Calculations on the product complex of the gas-phase protolysis Sn(N(CH3)2)4 + HCl → Sn(N(CH3)2)3Cl + HN(CH3)2 (singlet) with ωB97X-D3(BJ) yield a scissile Sn–N bond distance of 2.47 Å, a bond order (Mayer) of the Sn–N bond broken on going from reactants to products of 0.35, a scissile H–Cl bond distance of 2.98 Å, a bond order (Mayer) of the H–Cl bond broken on going from reactants to products of 0.00, a Sn-Cl internuclear distance for the bond formed in going from reactants to products of 2.38 Å and a Mayer bond order of the Sn–Cl bond formed in the reaction of 0.92.